Simulation summary

## (100) germanium with a 2×1 dimer reconstruction and every dimer atom singly F-terminated, etch step (*Ge)2(*GeF)GeF + H2O(g) + H2O(g) → (*Ge)2(*GeF)Ge(OH) + HF(g) + H2O(g) (H2O replacing F, with a second H2O as the proton's relay), in-plane cell area of 1.28 nm²
transition-state theory on rev-vdW-DF2//r²SCAN+rVV10 results
remark: r2SCAN+rVV10 missed its lab check on barriers; the products lie above the transition state
base-10 logarithm of the first-order rate constant in s⁻¹ for reaction of the adsorbed reactant at 25 °C: 9.1
base-10 logarithm of the first-order rate constant in s⁻¹ for reaction of the adsorbed reactant at 250 °C: 10.3
base-10 logarithm of the first-order rate constant in s⁻¹ for reaction of the adsorbed reactant at 600 °C: 10.8

## Ru(0001) surface with a 1/4 ML p(2×2) oxygen adlayer in hcp hollow sites, Si atom (bonded to H and 2 N, and to O and Ru of the surface) of intact adsorbed SiH2(NMe2)2, adsorption density 0.99 nm⁻²
r²SCAN on r²SCAN+rVV10 geometries results
remark: at best metastable, as a reacted form is lower; a bond of the surface opens
ground-state q$_{Bader}$(Si): 2.79 e
final-state partial charge on Si from Bader analysis, including the charge of the core hole: 2.14 e
core-hole-induced increase in the adsorbate's Bader electron count (overestimates CT): 1.11

## Ni$_2$Al$_3$ in P-3m1, No. 164, $\mathrm{W_{Al}}$ defect, most favorable crystallographically distinct site
RPBE on r²SCAN geometries results
remark: not checked against measurements
heat of solution of tungsten (references: bulk W and bulk Al): 2.41 eV

## gas-phase dissociation Co(tBu-dad)2⁺ → Co(tBu-dad) + tBu-dad⁺, tBu-dad: 1,4-di-tert-butyl-1,4-diazabutadiene
ωB97M-V//ωB97X-D3(BJ) results
remark: not checked against measurements; spin-contaminated; a ground state's spin is unsure
dissociation energy at 0 K: 6.34 eV

## Co grain-boundary diffusion in the Σ = 11 (113)[1-10] symmetric tilt GB of FCC Cu
RPBE results
remark: the same calculation in r2SCAN missed its lab check
segregation energy relative to the most stable site in bulk Cu (negative = favourable): 0.00 eV

## indium gallium oxide (amorphous, 1 In per 5 Ga), Ga atom (bonded to 4 O; 3.14 Å from the defect) at an O vacancy (charge +2; the missing O was bonded to 3 Ga; nearest metals Ga at 2.1 Å, Ga at 2.5 Å, Ga at 2.8 Å, Ga at 3.1 Å and Ga at 3.2 Å)
DFT-r2SCAN results
remark: not checked against measurements; a learned potential made the glass; without the cell's charged background, about 0.2 eV higher per unit of positive charge; with the core hole its sign may differ
initial-state Ga 1s core-level binding energy shift relative to the Ga average in the defect-free film: 0.25 eV
initial-state Ga 1s core-level shift (CLS) from the same atom's binding energy in the pristine structure: 0.17 eV

## RuSi in Pm-3m, No. 221, pure shear stress on the (112) plane in the [11-1] direction
DFT-r2SCAN results
remark: not checked against measurements; approximate; only a few wavevectors were tested
true stress at the onset of the first instability (soft phonon mode): 14.2 GPa
engineering shear strain at the onset of instability: 11.4 %

## amorphous Si$_3$N$_4$ terminated with 4.3 F atoms and 4.3 NH groups per nm², etch step (*N)SiF3 + CH3F(g) → *N(CH3) + SiF4(g) (CH3F breaking the last Si-N back bond; once the site has reacted with 2 HF), Si center with bond distances of 1.57, 1.58 and 1.58 Å to F and 1.67 Å to N before reaction, 1.67 Å bond cleaved, 1.16 nm² simulation cell
rev-vdW-DF2//r²SCAN+rVV10 results
remark: not checked against measurements; one patch of a glass that a learned potential made; one site of one small amorphous model; the surface is metastable, as it has a lower form
reactant adsorption energy (negative if bound): -0.41 eV

## GaSe 4-layer slab, AbbA/BccB/CaaC/BccB stacking, anion positions in capital letters, lowest atomic plane first
rev-vdW-DF2 with spin-orbit coupling results
remark: not checked against measurements
calculated band gap: 1.00 eV

## wurtzite AlN in P63mc, Ta on Al's site, charge +1, spin 1/2, about Cs symmetry, nucleus: Al with 4 N at 1.87 to 1.89 Å, 3.22 Å from the atom with the most spin, mean of 2 alike
DFT-HSE06 results
e²qQ/h of ²⁷Al: -3.00 MHz
electric field gradient asymmetry parameter: 0.83
Voronoi atomic spin population ρ: 0.008 electrons
s-orbital spin population in the atom's PAW sphere: 0.001 electrons
site-projected net spin of p character (PAW sphere): 0.002 electrons
atomic d spin population ρ$_d$ (PAW sphere): 0.001 electrons

## dissociation of SiH$_3$Br* into SiH$_2$Br* and H* on the Si-terminated HfSi(210) surface (lattice parameters b < c < a)
rev-vdW-DF2 results
remark: this method missed its lab check; it probably has a faster way to split
forward barrier E$_a$,fwd, referenced to the adsorbed reactant: 0.35 eV
apparent activation energy relative to the gas-phase reactant: -1.41 eV

## CH$_3$OH* → CH$_3$O* + H* on Mo(110) precovered with 12.5 CO/nm², A = 1.12 nm²
r²SCAN+rVV10//rev-vdW-DF2 results
remark: not checked against measurements
energy change of the surface reaction, each species adsorbed on its own: -1.31 eV

## the gas-phase reaction CH2CCHNCH2 → CH2CCH + CH2N
a collision-limit estimate on PBE0-D3(BJ) with Lindemann falloff results
remark: not checked against measurements
log10 of the upper-bound rate coefficient in s⁻¹ (300 °C, 100 Pa N$_2$ buffer gas): -6.3

## C diffusion along the coincidence interface of Cu(111) with W(110), matched at 10:8 surface cells, rotated by 5.3°, W strained by -0.3% and -2.3%
DFT-r2SCAN results
remark: this method missed its lab check; an idealized interface
Q along [-101] (formation + migration): 1.33 eV
Q along [1-21] (formation + migration): 1.26 eV
activation energy difference relative to bulk diffusion, along the easiest direction: 0.10 eV
effective boundary activation energy with segregation, Q$_{gb}$ + E$_{seg}$, minus the bulk activation energy (lowest-Q direction): -1.81 eV

## C$_2$H$_5$/Rh(111) (methylcyclopentadienyl precoverage 1.9 nm⁻²), A = 1.57 nm²
r²SCAN+rVV10//rev-vdW-DF2 results
remark: the same calculation in rev-vdW-DF2 missed its lab check on clean surfaces; the slab's lower magnetic state isn't used; the clean surface's cell may differ in width
ΔE$_{ads}$ relative to the clean surface (positive = weaker adsorption): 0.09 eV

## CH$_3$F adsorbed at the bare (-111) face of monoclinic ZrO$_2$, molecular adsorbate, areal density 0.75 nm⁻²
r²SCAN+rVV10 results
surface distortion energy: 0.07 eV
adsorbate contribution to the deformation energy: 0.03 eV
interaction energy (E$_{int}$) of the distorted fragments, adsorbate and surface: -0.85 eV
nonlocal dispersion contribution to the adsorption energy: -0.16 eV
adsorption ΔZPE: 0.05 eV
highest harmonic wavenumber of the adsorbate: 3163 cm⁻¹

## indium zinc oxide (amorphous, 1 In per 1 Zn), O atom (of a hydroxyl; neighbours In at 2.17 Å (which has 5 O), Zn at 2.18 Å (5 O), In at 2.36 Å (5 O); H at 0.985 Å; 0.98 Å from the defect) at interstitial H (charge -1; as a hydroxyl; nearest metals Zn at 2.5 Å, Zn at 2.5 Å, In at 2.6 Å, In at 2.9 Å and In at 3.1 Å)
HSE06 on r²SCAN geometries results
remark: such values missed their lab check; a learned potential made the glass; it may ionize in a larger cell; metals trap two of the electrons, and in HSE06 such forms are almost never as stable as charge +1; includes a lasting rearrangement of the glass
electric quadrupole coupling constant C_Q of the O-17 nucleus: -4.92 MHz
quadrupolar asymmetry parameter η$_Q$: 0.40

## bare In0.5Ga0.5As(110), etch step *Ga + *AsH2 + HCl(g) → *Ga-Cl + AsH3(g) (HCl turning AsH2 into AsH3, with its Cl going to Ga; once the site has reacted with 2 HCl), 1.46 nm² cell
transition-state theory on RPBE//r²SCAN+rVV10 results
remark: not checked against measurements; a barrierless path may exist; a lower path may exist; the alloy is an ordered stand-in
log₁₀ of the barrier-crossing rate (s⁻¹ per free site) from the gas phase at 25 °C and 1 Torr: -5.0
log₁₀ of the barrier-crossing rate (s⁻¹ per free site) from the gas phase at 250 °C and 1 Torr: -1.5
log₁₀ of the barrier-crossing rate (s⁻¹ per free site) from the gas phase at 600 °C and 1 Torr: 0.5

## BN in F-43m, No. 216, $\mathrm{C_{N}}$ defect, spin-polarized, total moment 0 μB at charge state +1 and 1 μB at charge state 0
DD-r²SCAN results
remark: such values missed their lab check
photoluminescence linewidth at 0 K for recombination of a conduction-band electron with the defect in charge state +1: 0.78 eV

## HfZrO$_4$ in Pc, No. 7, $\mathrm{Al_{Zr}}$–$\mathrm{C_{O}}$ complex, polar orthorhombic phase, Hf and Zr in alternate (001) planes, charge 0, spin 1/2, on the O site with 1 Hf and 2 Zr at a mean 2.11 Å, about C1 symmetry, nucleus: Al with 3 O at 1.77 to 1.85 Å and 1 C at 1.94 Å, part of the defect, 1.94 Å from the atom with the most spin
DFT-HSE06 results
e²qQ/h of ²⁷Al: -19.0 MHz
electric field gradient asymmetry parameter: 0.61
Voronoi atomic spin population ρ: 0.012 electrons
s-orbital spin population in the atom's PAW sphere: -0.005 electrons
site-projected net spin of p character (PAW sphere): -0.001 electrons
atomic d spin population ρ$_d$ (PAW sphere): 0.005 electrons

## Ta$_2$AlC in P6$_3$/mmc, No. 194, vacancy-mediated Os diffusion, substituting for Al, as a complex with a vacant Al site
DFT-r2SCAN results
remark: this method missed its lab check
activation energy of diffusion at a fixed vacancy concentration: 1.12 eV

## SiH$_4$ adsorbed on Ni-terminated δ-Ni$_2$Si(100) (axes b < a < c) precovered with 13.4 Si per nm², A = 1.05 nm²
r²SCAN+rVV10//rev-vdW-DF2 results
remark: the same calculation in rev-vdW-DF2 missed its lab check on clean surfaces; it binds differently on the clean surface
ΔE$_{ads}$ relative to the clean surface (positive = weaker adsorption): 1.72 eV

## hydrogenated a-Si containing 10 atomic percent hydrogen (represented by H$_{12}$Si$_{108}$), reaction Si-H + HCl → Si-Cl + H2 of one molecule with one Si-H bond, at one 1.5 Å bond picked as typical, with the attacked Si bonded to H at 1.50, Si at 2.33, Si at 2.35 and Si at 2.48 Å, and the leaving H to 1 Si, at the transition state
r²SCAN+rVV10 results
remark: a learned potential made the glass
imaginary normal-mode frequency with the remainder of the glass matrix immobilized: 233 cm⁻¹
Si–H distance (attacked atom to leaving atom): 1.80 angstrom
interatomic distance from the attacked Si center to the Cl of the reacting molecule: 2.82 angstrom
distance between the Cl of the molecule and the transferred H: 1.93 angstrom
H(leaving)–H(transferred) distance: 0.84 angstrom

## isolated Hf atom on substrate-free 1T-HfSe$_2$ single layer with a cross-layer Se vacancy pair on nearest-neighbour top and bottom sites
HSE06+rVV10 on r²SCAN+rVV10 geometries results
remark: the same calculation in r2SCAN+rVV10 missed its lab check; the empty opening is metastable
binding strength at the deepest site, measured from the isolated atom (positive if bound): 5.28 eV
E$_{TS}$ − E$_{free}$ atom for penetration through the sheet: -4.03 eV
relative energy of the deepest site (zero: adatom on pristine sheet): -0.79 eV
transition-state energy for passing through the sheet, relative to an adatom on the pristine sheet: 0.46 eV